| Crystal | Space group | Theory | Result |
|---|---|---|---|
| Nb₆MnAl | No. 200 | HSE06 | electronic density of states near the Fermi level (within about 0.4 eV) 0.483 states/eV per atom |
| Sr₃Cr₂O₈ | No. 166 | PBEsol | electronic density of states near the Fermi level (within about 0.4 eV) 0.382 states/eV per atom; spin polarization around the Fermi energy 97.93 %; maximum local spin moment 0.765 μ_B |